Computed values

With HSE06+D3(BJ), we obtain for tetragonal lanthanum sulfide bromide (P4/nmm) a calculated band gap of 3.75 eV.
Calculations on monoclinic RbKAuAs (P2_1/m) with optB86b-vdW yield a calculated band gap of 0.99 eV.
With HSE12, we obtain for orthorhombic zinc metatitanate (Cmc2_1) a calculated band gap of 4.61 eV. Experimentally, ZnTiO3 (R-3) has a band gap of 3.1 eV.
With HSE06, we obtain for rhombohedral Ca2PtAu3 (R-3m) a calculated band gap of 0.00 eV.
Calculations on rhombohedral Cu3NbS3Se (R3m) with HSE06 yield a calculated band gap of 2.50 eV.
With HSE06, we obtain for tetragonal Tl2YbCl4 (I4/mmm) (on the lattice of Cs2YbCl4) a calculated band gap of 1.72 eV.
With LDA, we obtain for cubic TiAgSn (F-43m) (on the lattice of ScAgSn) a calculated band gap of 0.00 eV.
Calculations on rhombohedral Sr2AsI (R-3m) (+3% uniaxial strain along [1-100]) with HSE06 yield a calculated band gap of 2.19 eV.
With HSEsol, we obtain for tetragonal WPtAu (I4mm) (on the lattice of WPtNi) a calculated band gap of 0.00 eV.
With r2SCAN, we obtain for monoclinic KInS (P2_1/m) (+1% biaxial strain in the (001) plane) a calculated band gap of 1.18 eV.
With r2SCAN+rVV10+SOC, we obtain for hexagonal Ti4ZnInN2 (P-6m2) a calculated band gap of 0.00 eV.
With HSE06, we obtain for cubic ScIr3 (Pm-3m) (on the lattice of TiIr3) a calculated band gap of 0.00 eV.
With optB88-vdW, we obtain for orthorhombic Ga3In2N4Sb (Imm2) a calculated band gap of 0.00 eV.
With sX-LDA, we obtain for hexagonal CdCu (P-6m2) (on the lattice of AuCu) a calculated band gap of 0.00 eV.
Calculations on monoclinic SrH2CaO2BrCl (Cm) (on the lattice of SrH2PbO2BrCl) with HSE06 yield a calculated band gap of 5.68 eV.
With PBEsol, we obtain for Li3TaSe3S (Cm) a calculated band gap of 2.22 eV.